{"formula": "the aqueous cleavage of the Si-N bond of Si(OPO(OH)2)(OH)2-NHSiH3 (a cluster model of nitride in phosphoric acid) by OH⁻", "case": "3 further explicit waters, etchant at 1 mol/L, an alternative to the lowest path found, associative path", "xc": "PBE0-D3(BJ)/SMD//B3LYP-D4", "remark": "this method missed its lab check; ωB97M-V's Si-N barriers are far below those from measured etch rates", "activation free energy at 25 °C (largest rise from the reactants or any earlier minimum) [kJ mol⁻¹]": 64.4}
{"formula": "2H-MoSe2", "sg": "P63/mmc", "case": "arsenic-for-molybdenum substitution (AsMo)", "xc": "r²SCAN+rVV10 with HSE06 band edges", "remark": "a charge may not be stable; a further charge may be stable; this method missed its lab check", "most positive thermodynamically stable charge state [e]": 1}
{"formula": "HfSi2", "sg": "Cmcm", "case": "Hf-rich by 0.2 at.%", "xc": "r²SCAN + dilute-defect thermodynamics", "remark": "this method missed its lab check on diffusion in compounds; a lower path may exist", "apparent activation energy for diffusion parallel to c by the Hf vacancy mechanism at 300 °C, formation and migration energies combined [eV]": 7.43, "Arrhenius activation energy of Dc for the Si antisite-vacancy pair at 300 °C, including defect formation and migration [eV]": 9.08, "total effective activation energy along c for diffusion by vacancy pairs (divacancies) at 300 °C, formation plus migration [eV]": 4.51, "effective activation energy of Hf interstitial diffusion along the c axis at 300 °C (formation + migration) [eV]": 6.37}
{"formula": "Mo", "sg": "Im-3m", "case": "complex of off-centre F_Mo with one O interstitial, 108-atom host supercell", "xc": "PBEsol on rescaled r²SCAN geometries", "remark": "not checked against measurements; may include binding to the vacancy beside F; the interaction reaches far, so further shells and periodic images may matter", "binding energy Eb in the most energetically favorable arrangement identified (positive values indicate attraction) [eV]": 2.657}